Calculated properties

bare ruthenium(0001), reaction CoCp2 → C10H9Co* + H* (by C-H scission; CoCp2 = bis(cyclopentadienyl)cobalt) at a full inhibitor layer of acetylacetone (enol) (bound by Hacac → C5H7O2* + ½ H2; 2.5 per nm²), less one molecule per cell,, 1.57 nm² slab cell, gas phase at 10 Pa
functional: transition-state theory on r²SCAN+rVV10
remark: not checked against measurements; assumes that the H is carried off; with estimated vibrations
log10(r$_{net}$ / s⁻¹) per site at 150 °C, competing reactions neglected: 4.3
log10(r$_{net}$ / s⁻¹) per site at 250 °C, competing reactions neglected: 4.2
log10(r$_{net}$ / s⁻¹) per site at 350 °C, competing reactions neglected: 4.2

hydroxylated monoclinic HfO2(-111), with 2.3 terminal OH and 2.3 bridging OH per nm², full inhibitor layer of butanethiol (bound by BuSH + OH* → C4H9S* + H2O), 1.31 nm² cell, 3.8 molecules per nm²
functional: r²SCAN+rVV10
remark: the full layer is unfavourable at 200 °C and 100 Pa
mean sulfur-hafnium bond length to the surface: 2.67 angstrom
average Bader charge on each molecule's largest adsorbed fragment: -0.60 e
μ$_{cell}$(inhibited) − μ$_{cell}$(uninhibited), positive for the positive end outward: 0.21 e Å

bare TiN(100), reaction [C11H19O2]* + Ru(tmm)(CO)3 → [C11H19O2]Ru(tmm)(CO)2* + CO (Ru(tmm)(CO)3 = tricarbonyl(trimethylenemethane)ruthenium) at a full inhibitor layer of 2,2,6,6-tetramethyl-3,5-heptanedione (enol) (bound by Hthd → C11H19O2* + ½ H2; 1.7 per nm²), 1.78 nm² cell
functional: rev-vdW-DF2//r²SCAN+rVV10
remark: not checked against measurements; from a constrained structure, not a true saddle
energy of the transition state with respect to the separated reactants: 4.19 eV
activation energy E$_a$ referenced to the adsorbed state: 4.56 eV

bare copper(100), tetrakis(dimethylamido)hafnium adsorbed on a full inhibitor layer of butanethiol (bound by BuSH → C4H9S* + ½ H2; 5.9 per nm²), less one molecule per cell,, 1.01 nm² supercell
functional: r²SCAN+rVV10
remark: not checked against measurements; the reference layer relaxed to a lower form
molecular ΔE$_{ads}$ (negative for binding): -0.68 eV

Co(0001) at full monolayer H* coverage on fcc sites, bis(ethylcyclopentadienyl)ruthenium adsorbed, 0.84 nm² supercell
functional: transition-state theory on optB88-vdW//r²SCAN+rVV10
remark: not checked against measurements; another reaction may be faster; crowded by its periodic images
E$_a$(molecular desorption, 250 °C) in the Arrhenius rate law: 1.09 eV
log10[k$_{des}$,mol (s⁻¹)] at 150 °C: 4.1
log10[k$_{des}$,mol (s⁻¹)] at 250 °C: 6.6
log10[k$_{des}$,mol (s⁻¹)] at 350 °C: 8.2
log10[k$_{des}$,mol (s⁻¹)] at 450 °C: 9.4

bare tungsten(110), H2O adsorbed on a full inhibitor layer of butanoic acid (bound by nPrCOOH → C4H7O* + O* + ½ H2; 4.0 per nm²), 1.48 nm² slab cell, gas phase at 10 Pa
functional: transition-state theory on optB88-vdW//r²SCAN+rVV10
remark: r2SCAN+rVV10 missed its lab check on layers' densities and losses
log10 of the equilibrium fractional coverage of the molecular (non-dissociated) precursor state at 250 °C, ignoring its reactions: -8.2

amorphous Al$_2$O$_3$ with 7.2 OH/nm², diethylzinc adsorbed on a full inhibitor layer of (dimethylamino)trimethylsilane (bound by SiMe3(NMe2) + H* → SiC3H9* + C2H7N; 2.7 per nm²), less one molecule per cell,, 1.11 nm² supercell
functional: r²SCAN+rVV10
remark: not checked against measurements; one patch of a glass that a learned potential made; the slab has a lower form
molecular ΔE$_{ads}$ (negative for binding): -1.22 eV

hydroxylated α-cristobalite SiO$_2$(101) (4.9 single silanols/nm²), (cyclopentadienyl)tris(dimethylamido)hafnium adsorbed, 1.63 nm² supercell
functional: transition-state theory on rev-vdW-DF2//r²SCAN+rVV10
remark: not checked against measurements
E$_a$(molecular desorption, 250 °C) in the Arrhenius rate law: 0.90 eV
log10[k$_{des}$,mol (s⁻¹)] at 150 °C: 8.9
log10[k$_{des}$,mol (s⁻¹)] at 250 °C: 11.0
log10[k$_{des}$,mol (s⁻¹)] at 350 °C: 12.4